DFT results

Mg3HfTi2N6 (C2/m), neutral Mg vacancy (site 1 of 2), 48-atom cell, from the pure elements
functional: MS-B86bl
remark: doubtful: it includes the strain energy of another functional's geometry
E_form: 5.24 eV